Simulation summary

CsGaO2 (Pbca) | r²SCAN | average QTAIM charge of Cs: 0.84 e | average QTAIM charge of Ga: 1.93 e | average QTAIM charge of O: -1.39 e
ordered ScHf0.5Zr2Ti0.5 (P4/mmm) | r²SCAN | average Bader volume of Sc: 13.5 Å³ | average Bader volume of Hf: 29.2 Å³ | average Bader volume of Zr: 25.7 Å³ | average Bader volume of Ti: 22.6 Å³
La6MnBr10 (P-1) | r2SCAN+rVV10 | mean atomic volume: 32.9 Å³ per atom
ordered Hf0.5Zr0.5Sb0.5P0.5 (P-3m1) | r²SCAN | average QTAIM charge of Hf: 1.63 e | average QTAIM charge of Zr: 1.58 e | average QTAIM charge of Sb: -1.28 e | average QTAIM charge of P: -1.93 e
RbS2IO8 (C2/m) | r²SCAN | effective hole mass parallel to b: 3.0 m0 | effective mass of holes at 10° to the ab-plane normal: 29 m0
K3YbV2O8 (P-3m1) | r2SCAN shifted to the HSE06 gap | photon energy hν at the 1 per micron onset of direct absorption: 4.85 eV | calculated absorption onset energy minus bandgap: 0.04 eV | photon energy hν at the 10 per micron onset of direct absorption: 5.22 eV | direct-transition absorption coefficient α(589 nm): 0.00 per μm | ideal solar cell efficiency for a 0.5 μm thick absorber with direct absorption only: 0.0 %
ScMn6Al6 (Imm2) | r²SCAN | largest spin magnetic moment in an atom-centered sphere: 3.03 Bohr magnetons | stabilization energy of the best altermagnetic state over the best competing magnetic state: -41 meV per magnetic atom
LaPdCuGa2 (I-4m2) | r²SCAN | Fermi-level density of states: 0.85 per eV per atom
ZrNiAuAl (P63mc) | r²SCAN | log-log slope of magnetic moment versus volume: 1.50 | bulk modulus under hydrostatic loading: 156 GPa
Sb3Te2Se2 (C2/m), recoil-free γ-ray resonance absorption by antimony-121 | r2SCAN+rVV10 | site-averaged isomer shift δIS (rel. to InSb): -6.00 mm/s
Hf2ZrAl2 (P4/mbm) | r²SCAN | shear elastic modulus: 79.0 GPa | modulus of elasticity: 194 GPa | ν: 0.23 | D_calc: 8.38 g/cm³ | bulk modulus under hydrostatic loading: 118 GPa | universal anisotropy: 0.52
PdPt2Cu (P4/mmm) | r²SCAN | occupation n_4d per Pd atom: 9.2 | centre of gravity of the occupied Pd 4d states with respect to the Fermi energy: -2.74 eV | occupation n_5d per Pt atom: 9.0 | centre of gravity of the occupied Pt 5d states with respect to the Fermi energy: -3.07 eV | occupation n_3d per Cu atom: 9.7 | centre of gravity of the occupied Cu 3d states with respect to the Fermi energy: -2.43 eV
CaCo2Si3 (Cmcm) | r²SCAN | imaginary part of the interband dielectric function at 0.5 eV: 45 | imaginary part of the interband dielectric function at 0.75 eV: 42 | imaginary part of the interband dielectric function at 1 eV: 29 | imaginary part of the interband dielectric function at 1.25 eV: 18 | imaginary part of the interband dielectric function at 1.5 eV: 18 | imaginary part of the interband dielectric function at 2 eV: 16
ThRhP (P63/mmc) | r²SCAN | Th-6d N(EF) per eV per Th atom: 0.47 | Th-5f N(EF) per eV per Th atom: 0.13 | Rh-4d N(EF) per eV per Rh atom: 0.16 | P-3p N(EF) per eV per P atom: 0.12
NaNi2P3O10 (P21/m) | r2SCAN+U | occupation n_3d per Ni atom: 8.2 | barycentre of the filled part of the Ni 3d band referenced to the valence band edge Ev: -2.36 eV | occupation n_3p per P atom: 1.1 | barycentre of the filled part of the P 3p band referenced to the valence band edge Ev: -5.89 eV | occupation n_2p per O atom: 5.1 | barycentre of the filled part of the O 2p band referenced to the valence band edge Ev: -3.40 eV
Ba2Ag6InAl (C2/m) | r²SCAN | bulk elastic modulus: 49 GPa